SiO2 on Si(111), Si atom (bonded to 4 O at 1.58 to 1.65 Å; 3.1 Å from the defect's centre; 4.7 Å into the amorphous SiO2 from the interface) at interstitial H (charge +1; 5.1 Å into the amorphous SiO2 from the interface) in a stack by PBEsol ΔSCF on HSE06 geometries (remark: atoms' shifts narrowly missed their lab check; one small model of the interface; the frozen core made Si's shifts 12% too large in test molecules; includes this model's interface dipole) -> Si 2p BE shift (zero at the mean line inside defect-free Si) 4.26 eV, initial-state contribution to the Si 2p core-level shift relative to the mean line position inside the defect-free Si 1.98 eV, final-state contribution to the Si 2p core-level shift relative to the mean line inside defect-free Si 2.28 eV